Calculated properties

Calculations on an O atom (bonded to 1 In and 2 Ga; 2.53 Å from the defect) at an O vacancy holding one H (charge +1; as H on metal; the missing O was bonded to 1 In, 1 Ga and 1 Zn; nearest metals Ga at 2.0 Å, In at 2.1 Å, Zn at 2.7 Å, In at 3.1 Å and Ga at 3.4 Å) in InGaZnO4 quenched into the amorphous state at 270 K ps⁻¹ with LAK on r2SCAN geometries (remark: such values missed their lab check; a learned potential made the glass; the sign means little, as η is near 1) yield a ¹⁷O quadrupole coupling constant (C_Q) of -5.02 MHz.